First-principles data

1. VSbF10 (P-1): r2SCAN+rVV10 mean atomic volume 14.3 A^3/atom
2. Na4MgGe2S6 (C2): DFT-HSE06 calculated min. direct gap 3.63 eV, calculated band gap including spin-orbit coupling 3.61 eV
3. ZrAu6Zn (C2/m): DFT-r2SCAN (remark: metallic, and in good metals electrons carry most of the heat) Pugh's ratio B/G 5.31, compressional wave velocity 3.42 km s⁻¹, shear-wave speed c_s 1.33 km s⁻¹, average speed of sound 1.50 km s⁻¹, Debye temperature 172 K, κ_L,min 0.50 W/(m K)
4. triclinic Rb2Ag2ZrSe3S (P1): r2SCAN+rVV10 minimum zirconium–sulfur bond distance d_min 2.42 Å, minimum zirconium–selenium bond distance d_min 2.55 Å, minimum silver–sulfur bond distance d_min 2.56 Å, minimum rubidium–sulfur bond distance d_min 3.50 Å
5. tetragonal Y5In (P4/mmm): DFT-r2SCAN total magnetic moment per atom 0.00 μB per atom
6. monoclinic RbHgSiTe3 (C2/m): r2SCAN+rVV10 normalized first moment of the occupied Te 5s projected density of states about the VBM -10.73 eV, per-atom electron population of the occupied Te(5p) states 4.6, normalized first moment of the occupied Te 5p projected density of states about the VBM -2.10 eV
7. cubic AuIr2Te4 (Fd-3m): r2SCAN+rVV10 stiffness coefficient c11 138 GPa, stiffness coefficient c12 79.8 GPa, stiffness coefficient c44 26.3 GPa
8. Ba3Zn4Sn4 (Immm): DFT-r2SCAN calculated band gap 0.00 eV